First-principles data

gaseous GeOF, name: fluorooxogermanium by binary-encounter-Bethe (BEB) theory on Hartree-Fock orbitals with an ωB97M-V threshold (remark: not checked against measurements; its ionization threshold is unsure) -> total ionization cross section at an incident electron energy of 12 eV 0.0832 Å², total ionization cross section at an incident electron energy of 15 eV 0.415 Å², total ionization cross section at an incident electron energy of 20 eV 1.21 Å², total ionization cross section at an incident electron energy of 30 eV 2.77 Å², total ionization cross section at an incident electron energy of 50 eV 4.24 Å², total ionization cross section at an incident electron energy of 70 eV 4.74 Å²
heavily tin-doped GaAs (F-43m, 1.4×10²¹ dopant atoms/cm³ on 6.25% of the gallium sites), periodically repeated neutral dopants, lattice constants fixed at the undoped r2SCAN values, no SOC by TASK on r2SCAN geometries (remark: not checked against measurements) -> penetration of the Fermi level into the rigid conduction band of the undoped host filled with as many electrons 0.816 eV, DOS at the Fermi level in the rigid-band approximation (undoped host, same electron density) 6.2e+21 per eV per cm³
rutile TiO2, (101) film strained 25% of the way to the lattice of WO2, space group P1 by DD-PBE0 on r2SCAN+rVV10 geometries (remark: not checked against measurements; its symmetry isn't settled) -> computed band gap E$_{g}$ 3.05 eV
La-doped monoclinic Hf$_{0.5}$Zr$_{0.5}$O$_{2}$ (P21/c) with La on 6.25% of cation sites and charge-compensating vacancies on 1.56% of O sites, in-plane lattice fixed to the polar phase's (001) plane at -1% biaxial strain, most stable orientation of this phase, one Hf$_{15}$Zr$_{15}$La$_{2}$O$_{63}$ special quasirandom structure by r2SCAN (remark: not checked against measurements) -> ⟨ε^S⟩, static relative permittivity 19.2, zero-frequency out-of-plane permittivity, strain-clamped, with the long axis along the film normal and an in-plane twofold axis 16.6, average high-frequency dielectric constant ε$_{∞}$ 4.71, smallest principal component of the clamped static dielectric tensor 16.2, ε$_{2}$^S (static, ε$_{1}$^S ≤ ε$_{2}$^S ≤ ε$_{3}$^S, principal values) 20.4, largest principal low-frequency dielectric constant, clamped (fixed strain) 20.9
clean GaN(10$\bar{1}$0) surface, etch step CH3F(g) → CH3 (on 1 N) + F (on 1 Ga) (CH3F breaking its C-F bond), simulation cell of 0.99 nm² by transition-state theory on HSE06-D3(BJ)//r2SCAN+rVV10 (remark: not checked against measurements) -> common logarithm of the rate in s⁻¹ per empty site for crossing the barrier from the gas at 1 Torr and 25 °C -12.5, common logarithm of the rate in s⁻¹ per empty site for crossing the barrier from the gas at 1 Torr and 250 °C -6.0, common logarithm of the rate in s⁻¹ per empty site for crossing the barrier from the gas at 1 Torr and 600 °C -2.3, log10 of the rate constant in s⁻¹ for passage from the adsorbed state through the TS at 25 °C -11.3, log10 of the rate constant in s⁻¹ for passage from the adsorbed state through the TS at 250 °C -1.1, log10 of the rate constant in s⁻¹ for passage from the adsorbed state through the TS at 600 °C 4.4
4H-silicon carbide, cobalt at the silicon position, at a hexagonal (h) Si lattice site, total spin moment 1 μB in the 0 charge state and 2 μB in the -1 charge state, a metastable rather than ground state in the -1 charge state by r2SCAN -> ΔQ in the one-dimensional configuration coordinate diagram (0/-1) 0.85 amu^½ Å, peak atomic displacement for the 0/-1 charge-state pair 0.09 Å
adsorbate-free Mo(110), surface Mo atom (bonded to 10 Mo, and to N of the adsorbate; 0.1 Å above the adsorbate-free surface's top heavy atom; one of 4 alike) beside reacted Mo(NtBu)2(NMe2)2 (split into C10H24MoN3 (on Mo) and C2H6N (on Mo)), coverage 0.65 × 10¹⁴ cm⁻² by PBEsol ΔSCF on r2SCAN+rVV10 geometries (remark: its lab check passed, but had no case like this; other products may be lower) -> Mo 3d5/2 binding energy (referenced to the Fermi level, calibrated to one measured line) 227.79 eV, binding energy offset of the molybdenum 3d5/2 photoemission peak from the substrate's own peak -0.10 eV
Cu$_{2}$O(100) slab with 5.6 bridge-bonded OH per nm² (native Cu oxide model), inhibitor layer of 3-hexyne (bound by hexyne + H* → C6H11*), A = 1.43 nm² per cell by r2SCAN+rVV10 (remark: this method missed its lab check on layers' densities and losses; this layer may not form) -> saturation uptake per unit area, until sites run out or further molecules gain over 0.5 eV less than the first 2.8 molecules per nm²
Ni$_{4}$LuB (#191), orientation-averaged, single crystal, diffuse surface scattering (p = 0) by PBEsol + a Boltzmann size-effect model (remark: not checked against measurements; its bulk resistivity comes from a calculation that missed its lab check) -> resistivity of a 5 nm wide square wire at 295 K 58.0 micro-ohm cm, resistivity of a 10 nm wide square wire at 295 K 39.2 micro-ohm cm, resistivity of a 20 nm wide square wire at 295 K 29.7 micro-ohm cm, resistivity of a 50 nm wide square wire at 295 K 24.1 micro-ohm cm
gaseous BiH⁺, doublet, cation of: bismuth monohydride by ωB97X-D3(BJ) -> Bi–H separation 1.773 Å
amorphous InGaZnO4 (cooled at 3 K/ps), Ga atom (bonded to 4 O at 1.83 to 1.85 Å), defect-free, quenched sample 1 by r2SCAN (remark: such values missed their lab check; a learned potential made the glass) -> ⁷¹Ga NMR quadrupolar coupling parameter C_Q 23.7 MHz, quadrupole asymmetry parameter η 0.43
TiI4* + H* → TiI3* + HI* step on the (100) surface of TiN with mixed N/Ti termination by harmonic transition-state theory on r2SCAN+rVV10//rev-vdW-DF2 (remark: the same calculation in rev-vdW-DF2 missed its lab check on barriers; an adsorbed state has a lower form, perhaps behind a barrier; a lower path, on which other bonds change too, may exist; DFT didn't follow the whole path) -> log10 of the forward rate constant in s⁻¹ at 200 °C, per site at unit coverages 6.2, log10 of the forward rate constant in s⁻¹ at 300 °C, per site at unit coverages 7.2, log10 of the forward rate constant in s⁻¹ at 400 °C, per site at unit coverages 7.9
elementary step H$_{2}$* + F* → HF* + H* on TaSi$_{2}$(10$\bar{1}$2) with Si termination by rev-vdW-DF2 (remark: DFT didn't follow the whole path) -> H···H distance in the TS, breaking bond 1.08 Å, H–F distance in the transition state, forming bond 1.12 Å, TS imaginary mode frequency with a frozen slab (absolute value) 296 cm^-1, q$_{Bader}$(ads) at the TS -0.64 e, zero-point energy correction to the forward activation energy 0.04 eV
zinc blende indium phosphide (#216), indium vacancy, charge 0, spin 1/2, about Cs symmetry, nucleus: P with 3 P at 2.25 Å, part of the defect, 5.2 Å from the atom with the most spin by r2SCAN on HSE06 geometries (remark: a lower, rearranged state exists; the state is in doubt) -> net spin within the atom's Voronoi cell 0.001 electrons
an isolated pair of neutral Sc and Cu atoms, lowest electronic state found by scalar-relativistic r2SCAN -> energy separation of the two lowest-lying electronic configurations found at an internuclear distance of 0.25 Å 0.24 eV, energy separation of the two lowest-lying electronic configurations found at an internuclear distance of 0.3 Å 0.61 eV, energy separation of the two lowest-lying electronic configurations found at an internuclear distance of 0.35 Å 0.31 eV, energy separation of the two lowest-lying electronic configurations found at an internuclear distance of 0.45 Å 0.21 eV, energy separation of the two lowest-lying electronic configurations found at an internuclear distance of 0.8 Å 0.72 eV, energy separation of the two lowest-lying electronic configurations found at an internuclear distance of 0.9 Å 0.43 eV
the first intermediate in the aqueous cleavage of the Si-N bond of SiH-NH at a corner of the cage Si4(NH)6, whose other corners bear H (a cluster model of silicon nitride) by acid hydrolysis with H3O⁺, 3 further explicit waters, etchant at 1 mol/L, associative path; at this point: adduct by B3LYP-D4/C-PCM -> Si–N distance to the leaving group 1.759 Å, Si–O distance to the incoming group 1.920 Å, angle between the newly formed bond and the leaving-group bond 92 degrees
reaction [Cr(C$_{2}$H$_{3}$N$_{3}$)(H$_{2}$O)$_{5}$]³⁺ ⇌ [Cr(C$_{2}$H$_{3}$N$_{3}$)(OH)(H$_{2}$O)$_{4}$]²⁺ + H⁺ in aqueous solution, ligand, in any protonation state: 1,2,4-triazole by ωB97M-V/C-PCM//B3LYP-D4 with no outer waters and a literature proton hydration energy (remark: the same calculation in ωB97M-V/SMD missed its lab check) -> acid dissociation exponent at 25 °C -11.3
HfSi2 (Cmcm), randomly placed Si vacancies, 5.9 per 100 lattice sites, or 9% of the Si sites by PBEsol -> typical nearest-neighbor distance d(Hf–Hf) 3.44 Å, typical separation of Hf from its nearest Si neighbour 2.65 Å, typical nearest-neighbor distance d(Si–Si) 2.50 Å
Ta_6 cluster adsorbed on Ti(0001), lowest-energy isomer identified, without surface reaction by PBEsol (remark: the same calculation in r2SCAN+rVV10 missed its lab check; the program warned about an electronic state; the slab's magnetism may be an artefact) -> average adatom–adatom binding energy per atom of the cluster, isolated-adatom reference (positive = attractive) 1.20 eV, reaction energy for cluster(N) → cluster(N−1) + isolated adatom, all adsorbed 1.41 eV, E$_{f}$/atom, referenced to the bulk metal 0.87 eV, average energy per atom needed to remove all atoms of the cluster from the surface to vacuum as free atoms 8.06 eV, fragmentation energy into adsorbed clusters of 4 and 2 atoms 1.63 eV, fragmentation energy into adsorbed clusters of 3 and 3 atoms 0.82 eV
diamond cubic silicon, germanium interstitial, overall spin moment 1 μB when the defect charge is +1, 0 μB when it is 0, metastable arrangement when it is +1 by HSE06 (remark: one charge is never the lowest (negative U)) -> ΔQ in the one-dimensional configuration coordinate diagram (+1/0) 4.49 amu^½ Å, peak atomic displacement for the +1/0 charge-state pair 0.59 Å
a Si dangling bond (backed by three N) near the interface of Si3N4 on the polar faces of Al0.25Ga0.75N, 5.1 Å into the amorphous Si3N4 from interface 2, the N face, (000-1), of Al0.25Ga0.75N against Si3N4, total charge 0, reaction: Si-H + HF → Si-F + H2 by HISS (remark: one path at one site in one model; not checked against measurements) -> energy of the reaction's starting structure, taking the isolated uncharged passivated site plus HF in vacuum as zero 0.15 eV, saddle-point energy measured from the neutral passivated site and a gas-phase HF molecule at infinite separation 2.03 eV, final-state energy E$_{FS}$ measured from the neutral passivated site and gas-phase HF at infinite separation 1.16 eV, asymptotic reaction energy (separated reactants to separated products) -1.16 eV
water molecule taken up intact or as two OH groups by an amorphous oxide of indium, gallium and zinc in the atomic ratio 1:1:2, at a site beside a void where it rests at charge 0 as two hydroxyls, with O bonded to Ga at 1.87 Å, Zn at 2.03 Å, and O bonded to Zn at 2.04 Å, Zn at 2.19 Å, In at 2.19 Å by DD-PBE0 (remark: a learned potential made the glass; not checked against measurements, and a related check on crystals missed; one site in one model; includes a lasting rearrangement of the glass) -> dissociation energy ΔE$_{diss}$ (intact molecule → two hydroxyls) -0.36 eV
gas-phase reaction AuCl(C2H4) → AuCl + C2H4 by a collision-limit estimate on r2SCAN-D4//PBE0-D3(BJ) (remark: not checked against measurements) -> log10 of the upper limit to the high-pressure-limit rate constant (s⁻¹) at 200 °C -6.6, log10 of the upper limit to the high-pressure-limit rate constant (s⁻¹) at 300 °C -2.4, log10 of the upper limit to the high-pressure-limit rate constant (s⁻¹) at 400 °C 0.5
gas-phase ion-pair formation e⁻ + CoCp(CO)(N2) → CoCp(CO)⁻ + N2⁺ + e⁻ by PBE0-D3(BJ)//ωB97X-D3(BJ) (remark: not checked against measurements; the double hybrid and the other functionals disagree; a ground state's spin is unsure) -> thermochemical onset at 0 K 15.15 eV